DFT results

orthorhombic PtSi (Pnma), (010) surface, 5.4 Å film by PBEsol -> specific surface energy 1.70 J m-2
(100)-oriented monoclinic GaAlO₃ surface (C2/m, no. 12), d_slab = 5.8 Å by PBE (remark: doubtful: it includes the strain energy of another functional's geometry) -> specific surface energy 0.56 J m-2
(001)-oriented FeGa₃ surface (P4₂/mnm, no. 136), d_slab = 9.7 Å by SCAN (remark: doubtful: it includes the strain energy of another functional's geometry) -> specific surface energy 1.81 J m-2
(110)-oriented SnSSe surface (Imma, no. 74), d_slab = 10.6 Å by r²SCAN+D3(BJ) (remark: doubtful: it includes the strain energy of another functional's geometry) -> specific surface energy 0.46 J m-2
(110)-oriented anatase TiO₂ surface (I4₁/amd, no. 141), d_slab = 6.7 Å by PBEsol -> specific surface energy 1.40 J m-2 [measured: TiO2 (anatase, I41/amd): mean surface energy 0.74 J/m² (anhydrous surface)]
(010)-oriented monoclinic HfO₂ surface (P2₁/c, no. 14), d_slab = 10.4 Å by PBE (remark: doubtful: it includes the strain energy of another functional's geometry) -> specific surface energy 2.54 J m-2
(11-20)-oriented BaCd₂P₂ surface (P-3m1, no. 164), d_slab = 4.5 Å by PET-OMAD-S (machine-learned potential) -> specific surface energy 0.63 J m-2
(001)-oriented ZnWO₄ surface (P2/c, no. 13), d_slab = 10.0 Å by PBE -> specific surface energy 0.76 J m-2
β-SbO2 (C2/c), (001) surface, 3.9 Å film by SevenNet-0 (machine-learned potential) -> specific surface energy 0.70 J m-2
Na6SbBi (P-6m2), (11-20) surface, 8.1 Å film by PBE+D3 (remark: doubtful: it includes the strain energy of another functional's geometry) -> specific surface energy 0.55 J m-2
Pb3S2Se (I4/mmm), (110) surface, 6.0 Å film by PBEsol -> specific surface energy 0.18 J m-2
(11-20)-oriented GaInAsSb surface (P3m1, no. 156), d_slab = 6.5 Å by PET-OMat-S (machine-learned potential) -> specific surface energy 0.40 J m-2